DFT results

Formula  Method  Hopping barrier [eV]
S atom diffusing along Si(0)–Si(II)–O at the model B (001) Si–SiO2 interface (entry 45, 2.33 Å Si–Si bond, 149° Si–O–Si angle)  HSE06 (VASP, on relaxed structures, fock grid: Normal, hybrid on mesh: True)  2.72
elementary As diffusion step along Si⁰→Si²⁺→O at the rough interface of SiO2 with (001)-oriented silicon (entry 27, 2.45 Å Si–Si bond, 142° Si–O–Si angle)  HSE06 (CP2K, on relaxed structures, arrangements: 3, mesh: 1, spin orbit: False, test path: True)  2.20
Si diffusion at the SiO2/Si(111) interface via the O–Si⁴⁺–O path (model A, hop around site 12, ∠Si–O–Si = 133° and 130°)  r2SCAN (VASP, relaxed, arrangements: 3, mesh: 3, test path: True)  0
B hopping along Si¹⁺-Si¹⁺-O at a Si(110)/SiO2 interface, model A (entry 29: Si-Si 2.38 Å, Si-O-Si 143°)  HSE06 (VASP, on relaxed structures, arrangements: 3, test path: True)  1.26